formula, system, functional, remark, result
clean NiSi(010) surface (indexed in Pnma with b as the shortest axis), "surface Si atom (bonded to 4 Ni and Si, and to Cl of the adsorbate; 0.1 Å above the adsorbate-free surface's top heavy atom) beside reacted PCl3 (split into Cl2P (on Ni and Si) and Cl (on Si)), θ = 0.89 nm⁻²", r²SCAN ΔSCF on r²SCAN+rVV10 geometries, "its lab check passed, but had no case like this; the thin slab distorts; the surface is metastable, as it has a lower form; other products may be lower", "Si 2p3/2 core-level binding energy (CLBE, Fermi-level reference, aligned to one measured peak) 99.87 eV; ΔE_B(Si 2p3/2) relative to the substrate line 0.30 eV; initial-state Si 2p3/2 chemical shift referenced to the substrate signal 0.20 eV; Si 2p3/2 XPS shift due to final-state effects, measured from the substrate's own peak 0.10 eV"
"SiO2 (amorphous, 4.1 surface OH per nm²)", "Si atom (in a molecule with no bond to the surface; bonded to 4 O) of intact adsorbed Si(OEt)4, θ = 0.69 nm⁻²", r²SCAN ΔSCF on r²SCAN+rVV10 geometries, "its lab check passed, but had no case like this; one small patch, and a learned potential made the glass; the surface is metastable, as it has a lower form", "BE(Si 2p3/2) relative to E_vac of the surface prior to adsorption (single-line experimental calibration) 108.00 eV; ΔE_B(Si 2p3/2) relative to the substrate line -0.86 eV; initial-state Si 2p3/2 chemical shift referenced to the substrate signal -0.90 eV; Si 2p3/2 XPS shift due to final-state effects, measured from the substrate's own peak 0.04 eV"
"bare Si(100), with buckled dimers (p(2×2))", "surface Si atom (bonded to 3 Si, and to N of the adsorbate; 0.5 Å below the adsorbate-free surface's top heavy atom) beside intact adsorbed benzotriazole, coverage 0.85 per nm²", r²SCAN ΔSCF on r²SCAN+rVV10 geometries, "its lab check passed, but had no case like this", "BE(Si 2p3/2) relative to E_vac of the surface prior to adsorption (single-line experimental calibration) 105.14 eV; ΔE_B(Si 2p3/2) relative to the substrate line 0.90 eV; initial-state Si 2p3/2 chemical shift referenced to the substrate signal 0.72 eV; Si 2p3/2 XPS shift due to final-state effects, measured from the substrate's own peak 0.18 eV"
pristine CoSi2(111) terminated by a complete Si–Co–Si triple layer, "surface Si atom (bonded to 3 Co and 2 Si, and to 2 O of the adsorbate; 0.1 Å above the adsorbate-free surface's top heavy atom) beside intact adsorbed O3, θ = 0.91 nm⁻²", PBEsol ΔSCF on r²SCAN+rVV10 geometries, "its lab check passed, but had no case like this; at best metastable, as a reacted form is lower", "Si 2p3/2 core-level binding energy (CLBE, Fermi-level reference, aligned to one measured peak) 100.43 eV; ΔE_B(Si 2p3/2) relative to the substrate line 0.85 eV"